Simulation summary

Cl substituting for Co at the Σ9 (221)[1-10] symmetric tilt grain boundary in fluorite CoSi2 (substituting on the most open Co site, one solute atom per 1.27 nm²) was studied in r2SCAN (remark: not checked against measurements), where its energy change on moving the solute from a substitutional site in bulk CoSi2 to the segregation site equals 0.18 eV.